DFT results

Calculations on a Ga atom (neighbours O at 1.79, 1.86, 1.89 and 1.90 Å; nearest metal Ga at 2.96 Å; 5.03 Å from the defect) at an O vacancy (charge +1; the missing O was bonded to 1 Ga and 2 Zn; nearest metals Zn at 1.6 Å, Zn at 2.0 Å, Ga at 2.8 Å, Ga at 3.2 Å and Ga at 3.4 Å) in gallium zinc oxide (amorphous, 1 Ga per 1 Zn) with LAK on r2SCAN geometries (remark: not checked against measurements; a learned potential made the glass; the isotropic part lacks core polarization; this form is never the stable one in HSE06) yield a ⁶⁹Ga isotropic HFC constant of 43.1 MHz, a ⁶⁹Ga principal hyperfine coupling (smallest in magnitude) of 41.4 MHz, a principal value of A(⁶⁹Ga) with the second-largest magnitude of 41.5 MHz and a principal ⁶⁹Ga HFCC (largest in magnitude) of 46.4 MHz. Calculations on Al on Hf's site in HfO2 (Pca21) (charge 0, spin 1/2, about C1 symmetry, nucleus: Hf with 7 O at 2.01 to 2.36 Å, 2.36 Å from the atom with the most spin) with PBEsol on HSE06 geometries (remark: a lower, rearranged state exists; the electron may be partly the host's own; the isotropic part lacks core polarization) yield a ¹⁷⁷Hf Fermi contact hyperfine interaction of -7.93 MHz and a ¹⁷⁷Hf dipolar HFC A_dip (A∥ = A_iso + 2A_dip) of -0.05 MHz. With harmonic transition-state theory on r2SCAN+rVV10//rev-vdW-DF2, we obtain for the decomposition of surface-bound CH₂CHCCH₂ to surface-bound CH₂CHCCH and hydrogen adatom on Ir(211) (remark: the same calculation in rev-vdW-DF2 missed its lab check on barriers) a log10 k_fwd (s⁻¹) at 200 °C of 10.0, a log10 k_fwd (s⁻¹) at 300 °C of 10.5, a log10 k_fwd (s⁻¹) at 400 °C of 10.8 and a log10 of the reverse rate constant in s⁻¹ at 300 °C, per site at unit coverages of 3.6. With r²SCAN, we obtain for a Ga atom (neighbours O at 1.86, 1.87 and 1.94 Å; H at 2.19 Å; nearest metal Zn at 2.72 Å; 1.88 Å from the defect) with the most spin in its sphere at an O vacancy holding one H (charge 0; as H on metal; the missing O was bonded to 2 In and 1 Ga; nearest metals Zn at 1.7 Å, Ga at 1.9 Å, In at 2.4 Å, In at 2.5 Å and In at 3.8 Å) in amorphous InGaZnO_x (In/Ga/Zn molar ratio 1/2/1) (remark: a learned potential made the glass; it may ionize in a larger cell; this form is never the stable one in HSE06) a s-orbital spin population in the atom's PAW sphere of 0.126 electrons, a p spin population ρ_p inside the atom's PAW sphere of 0.089 electrons and a d-projected spin population within the atomic PAW sphere of 0.003 electrons. Calculations on the etch step (*O)2SiCl2 + HF(g) → (*O)SiCl2F + *OH (HF breaking the Si-O back bond; once the site has reacted with 1 HCl) on hydroxylated (101) face of α-cristobalite (SiO₂) bearing 4.9 Q³ silanols per nm² (1.63 nm² surface cell) with transition-state theory on RPBE//r2SCAN+rVV10 (remark: r2SCAN+rVV10 missed its lab check on barriers) yield a log10(r/s⁻¹) for barrier crossing per vacant site from the gas at 1 Torr and 25 °C of -20.8, a log10(r/s⁻¹) for barrier crossing per vacant site from the gas at 1 Torr and 250 °C of -11.0, a log10(r/s⁻¹) for barrier crossing per vacant site from the gas at 1 Torr and 600 °C of -5.6, a log10 of the rate constant in s⁻¹ for passage from the adsorbed state through the TS at 25 °C of -15.9, a log10 of the rate constant in s⁻¹ for passage from the adsorbed state through the TS at 250 °C of -3.9 and a log10 of the rate constant in s⁻¹ for passage from the adsorbed state through the TS at 600 °C of 2.4. Calculations on the gas-phase dissociation Rh(C5Me5)(CO)2⁺ → Rh(CO)2⁺ + C5Me5 with ωB97M-V//ωB97X-D3(BJ) (remark: not checked against measurements; a ground state's spin is unsure) yield a fragmentation energy at 0 K of 4.80 eV. Calculations on the etch step *NH + HCl(g) → Cl (on 1 Ti) + *NH-H (HCl splitting its H-Cl bond; once the site has reacted with 1 HCl) on unpassivated TiN(100) surface (1.16 nm² surface cell) with r2SCAN+rVV10 yield a N-H separation at the saddle point (bond formed in the reaction) of 1.51 Å, a Cl-H separation at the saddle point (bond broken in the reaction) of 1.45 Å and a lower bound on the imaginary frequency of the first-order saddle point of 463 cm⁻¹. With HSE, we obtain for I substituting for Ge in GeSi₃ (P-4m2, tetragonal) (atomically ordered alloy) (remark: a charge may not be stable; this method missed its lab check) a maximum stable charge state, q_max of 2 e. Calculations on an O atom (bonded to 2 Ga and 1 Zn at 1.83 to 2.13 Å) in amorphous Ga-Zn oxide (Ga:Zn = 1:5) (defect-free, quenched sample 1) with r²SCAN (remark: such values missed their lab check; a learned potential made the glass; the sign means little, as η is near 1) yield a NQCC C_Q for ¹⁷O of -5.37 MHz and an EFG asymmetry parameter η of 0.93. Calculations on the gas-phase reaction Si(nPr)(OMe)3 + NH3 → Si(nPr)(NH2)(OMe)2 + MeOH with ωB97M-V//PBE0-D3(BJ) (remark: not checked against measurements) yield a ΔH_rxn at 298 K of 47.5 kJ/mol, a Δ_rG (298 K, 1 bar) of 42 kJ/mol, a Δ_rG (500 K, 1 bar) of 35 kJ/mol and a Δ_rG (700 K, 1 bar) of 28 kJ/mol. Calculations on a C atom (in C5H9N2, which has no bond to the surface; bonded to 3 H and N; one of 2 alike) of reacted 1,3-dimethylimidazol-2-ylidene (turned into C5H9N2 (with H from the slab, with no bond to the surface)) on H-terminated Si₀.₅Ge₀.₅(100)-(2×1) (one H per dimer atom) (at a coverage of 0.82/nm²) with HSE06 ΔSCF on r2SCAN+rVV10 geometries (remark: one random arrangement of the alloy; other products may be lower) yield a C 1s binding energy (referenced to the vacuum level of the adsorbate-free surface, calibrated to one measured line) of 291.05 eV. Calculations on the loss of H⁻ from CHFI on gas-phase electron attachment to leave neutral CFI with CCSD(T)//ωB97X-D3(BJ) (remark: not checked against measurements) yield a thermochemical threshold E_th(0 K) of 2.58 eV.